Computed values

We ran LDA on SrNbPS₆ [P312, #149] (remark: doubtful) and found that its N(E) within ~0.2 eV of E_F is 0.147 states/eV per atom.